Computed values

## the gas-phase dissociative ionization e⁻ + CuF(hfac) → Cu(hfac)⁺ + F + 2 e⁻, hfac: hexafluoroacetylacetonato
B2GP-PLYP-D3(BJ)//ωB97X-D3(BJ) results
remark: not checked against measurements
minimum energy thermochemically required for the reaction at 0 K: 12.69 eV